{"compound": "Ag2Br", "space_group": "Cmcm", "method": "r2SCAN, from the optical spectrum", "Drude plasma energy ħω_p [eV]": 2.33}
{"compound": "delafossite copper aluminum oxide", "space_group": "R-3m", "system": "start: r²SCAN", "method": "GW (G0W0 from r2SCAN)", "computed Eg [eV]": 3.10}
{"compound": "Ca3MgPd2Ag", "space_group": "Cmcm", "method": "DFT-r2SCAN", "net spin moment [μB/atom]": 0.00}
{"compound": "Sc2SbS", "space_group": "Pnma", "method": "DFT-r2SCAN", "net spin moment [μB/atom]": 0.00}
{"compound": "SnAs2Te4", "space_group": "R-3m", "method": "r2SCAN+rVV10", "net spin moment [μB/atom]": 0.00}
{"compound": "BaCu3Sn4O12", "space_group": "Im-3", "method": "r2SCAN+U", "formation enthalpy [eV/atom]": -1.73}
{"compound": "ZnBe4Te5", "space_group": "R3m", "system": "temperature: 300", "method": "Boltzmann equation in PET-MAD, on a structure that the potential relaxed and DFT didn't", "isotropic average of the lattice thermal conductivity κl at 300 K from MLP-based BTE calculations [W m⁻¹ K⁻¹]": 28.56, "BTE-calculated κ_latt in the direction of easiest heat flow at 300 K (ML interatomic potential) [W m⁻¹ K⁻¹]": 33.62, "Boltzmann-transport lattice thermal conductivity κl along the poorest-conducting direction at 300 K from a machine-learned force field [W m⁻¹ K⁻¹]": 18.45, "κL,max/κL,min at 300 K (MLIP, BTE)": 1.82, "directionally averaged lattice thermal conductivity κL of the isotopically pure crystal at 300 K from the phonon BTE with an ML potential [W m⁻¹ K⁻¹]": 34.35, "average phonon broadening relative to mode frequency at 300 K from the BTE with a machine-learning force field [%]": 0.50}
{"compound": "hafnium oxide (HfO2)", "space_group": "Pbcn", "system": "temperature: 300, grain: 20", "method": "Boltzmann equation in PET-MAD, on a structure that the potential relaxed and DFT didn't", "wave-like tunneling fraction of κL at 300 K from the Boltzmann transport equation with a machine learning potential [%]": 5.00, "four-phonon scattering fraction for heat-carrying phonons at 300 K (BTE, MLIP) [%]": 4.0, "MFP below which phonons contribute 50% of κ_lat at 300 K (ML potential, BTE) [nm]": 51.9, "κph(300 K) along a from Boltzmann transport with a machine-learned force field [W m⁻¹ K⁻¹]": 10.80, "b-axis lattice thermal conductivity at 300 K (machine-learned interatomic potential, phonon BTE) [W m⁻¹ K⁻¹]": 11.06, "c-axis lattice thermal conductivity at 300 K from the Boltzmann transport equation with a machine-learned potential [W m⁻¹ K⁻¹]": 10.02, "expt.": "HfO2 (monoclinic, P21/c): thermal conductivity 1.14 W/(m K); HfO2 (phase not stated): thermal conductivity 1.73 W/(m K) (ceramic)"}